Simulation summary

Calculations on the surface reaction RuF5(ads) + Al(ads) → RuF4(ads) + AlF(ads) on Ru(0001) with optB88-vdW//rev-vdW-DF2 (remark: the same calculation in rev-vdW-DF2 missed its lab check; further bonds break past the saddle) yield a reaction barrier referenced to the separately adsorbed reactants of 0.08 eV.

With B3LYP-D4/C-PCM with 12 explicit outer waters, we obtain for [Si(C7H5O3)(OH)3](aq) (tetrahedral, singlet, ligand bound by 1 carboxyl O, protonated at phenolic O; ligand, in any protonation state: salicylate) a mean Si–O_carboxyl distance of 1.697 Å, a mean silicon–oxygen distance for coordinated OH⁻ of 1.618 Å, a number of hydrogen bonds donated to outer-sphere water molecules of 3 and a H-bond count with outer waters (solute as acceptor) of 3.

With HSE06, we obtain for wurtzite ZnO with Sr on 8.33% of the cation sites (stress-free, one quasi-random Zn44Sr4O48 cell) (remark: not checked against measurements) a static dielectric tensor component ε_11 = ε_22 at constant strain (3 ∥ c) of 8.36 and a low-frequency dielectric constant for E ∥ c, clamped cell of 9.43.

With PBE0-D3(BJ)//ωB97X-D3(BJ), we obtain for gas-phase dissociative attachment (e + GeCl(NH2)3 → NH2 + GeCl(NH2)2⁻) (remark: not checked against measurements) a reaction threshold energy from thermochemistry at 0 K of 1.25 eV.

With HSE06-D3//r2SCAN+rVV10, we obtain for InEt3 adsorbed on hydroxylated wurtzite ZnO(0001), with 5.6 bridging OH per nm² (coverage 0.92 per nm², reacted: split into InC4H10 (on O) and C2H5 (on Zn), 1 In-C bond opened) (remark: not checked against measurements; the slab has an unscreened polarization field; other products may be lower) a reactive adsorption energy from the gas (negative if exothermic) of -2.55 eV.

Calculations on a complex of a boron dopant on a silicon site and a germanium dopant on a silicon site in low quartz (silicon(IV) oxide) (charge +1, spin 1, about C1 symmetry, nucleus: O with 1 B at 1.46 Å and 1 Si at 1.69 Å, with the most spin) with r2SCAN on HSE06 geometries (remark: HSE06, which gave the structure, may spread the hole too far; in a test radical the isotropic part was over 25% off the all-electron value) yield an isotropic part of the ¹⁷O hyperfine tensor of -29.6 MHz and a ¹⁷O anisotropic hfi parameter (A∥ − a)/2 of -38.8 MHz.

Calculations on a 180° wall with an (010) wall plane in the polar o-phase (Pca2_1) of HfO2 (with the tetragonal pattern reversed and the polar layers in register, which is locally Pbca, strained across the polar axis by -3% along a and 0% along b) with r2SCAN+rVV10 yield an average hafnium bond length within a domain of 2.129 Å, a ⟨d(Hf)⟩ at the DW of 2.127 Å and an average Hf bond length in the activated state for wall propagation of 2.154 Å.

With HSE06 on r2SCAN+rVV10 geometries, we obtain for Ge-alloyed polar Pca2₁ ZrO2 with Ge on 6.25% of cation sites (in-plane lattice fixed to the polar phase's (001) plane at -1% biaxial strain, most stable orientation of this phase, one Zr30Ge2O64 special quasirandom structure) (remark: not checked against measurements) an E_HOMO − E_HOMO(polar Pca2_1 film), anion-aligned of 0.00 eV and a CBM relative to the polar Pca21 film's CBM, anion-aligned of 0.00 eV.

With a collision-limit estimate on PBE0-D3(BJ), we obtain for the gas-phase reaction [Ga(OMe)3]2 → 2 Ga(OMe)3 (remark: not checked against measurements) a log10 of the upper limit to the high-pressure-limit rate constant (s⁻¹) at 200 °C of -1.9, a log10 of the upper limit to the high-pressure-limit rate constant (s⁻¹) at 300 °C of 1.8 and a log10 of the upper limit to the high-pressure-limit rate constant (s⁻¹) at 400 °C of 4.4.

With ωB97M-V//ωB97X-D3(BJ), we obtain for gaseous IrO2(OH)⁻ (anion of: hydroxodioxoiridium) a ground-state spin multiplicity (2S + 1) of 2.

With ωB97X-D3(BJ), we obtain for gaseous Al(NCO)3⁻ (doublet, anion of: tris(isocyanato)aluminium) an aluminum–nitrogen distance (centre to ligand) of 1.846 Å and a θ_N-Al-N of 107 degrees.

Calculations on an ordered monolayer of the amine C6H7N (R-NH2 → RNH2*, R = phenyl) on pristine α-Al2O3(0001) (3.41 × 10¹⁴ molecules/cm², 2 per cell) with rev-vdW-DF2 (remark: not checked against measurements) yield a monolayer formation energy per molecule from the uncoated substrate and the vapor (negative values favorable) of -1.83 eV and a monolayer formation energy per unit area from the uncoated surface and the gas (negative if favourable) of -6.2 eV/nm².

With r2SCAN, we obtain for an O atom (bonded to 1 In, 1 Ga and 1 Zn; 3.69 Å from the defect) at an O vacancy holding two H (charge +2; as one H on metal and a hydroxyl; the missing O was bonded to 3 In and 1 Zn; nearest metals Zn at 1.7 Å, In at 2.2 Å, In at 2.3 Å, In at 2.5 Å and Zn at 3.0 Å) in amorphous-phase InGaZnO4 (remark: such values missed their lab check; a learned potential made the glass) a ¹⁷O quadrupolar coupling constant C_Q of 5.59 MHz and an asymmetry parameter of the nuclear quadrupole interaction of 0.80.

With PBEsol with a finer k-mesh on r2SCAN+rVV10 geometries, we obtain for a ferroelectric Pca2_1 Hf0.5Zr0.5O2(111) film sandwiched between Ru(0001) electrodes under short-circuit conditions (6 cation planes thick, ordered alloy, hcp Ru strained to fit the film, abrupt single-domain model, polarization counted from cubic fluorite, with 1/4 O added for each outermost cation at its top interface, at the top electrode) (remark: the same calculation in r2SCAN+rVV10 missed its lab check; includes any change in the interface's bonding) a change in the interfacial barrier E_C − E_F on ferroelectric switching (P away from minus toward the electrode) of -0.06 eV.

With PBEsol, we obtain for wurtzite-type GaN with zinc substituted on 8.33% and zirconium on 8.33% of the cation sites (zero stress, one Ga40Zn4Zr4N48 special quasirandom structure (SQS), single-domain) (remark: not checked against measurements) an e33 of 1.19 C m⁻², an e31 of -0.51 C m⁻², an e15 of -0.29 C m⁻² and an effective thin-film piezoelectric coefficient e31,f of -0.89 C m⁻².

With PBEsol, we obtain for layered hexagonal (held flat) GaN with Sc on 41.7% of the cation sites (clamped to the wurtzite phase's (0001) plane at -3% biaxial strain, one quasi-random Ga28Sc20N48 cell) (remark: not checked against measurements) a relative energy (wurtzite film = 0) of 441.4 meV per formula unit.